First-principles data

Ta₂NbCo₉ [R3̄m, rhombohedral], (0001) surface, 18.5 Å film
functional: DFT-HSE06
remark: doubtful
work function: 4.99 eV

Na4MgSi2Se6 [C2], neutral Se-on-Na antisite (site 1 of 4), 26-atom cell, from the pure elements
functional: PET-OMat-S (machine-learned potential)
formation enthalpy: 3.37 eV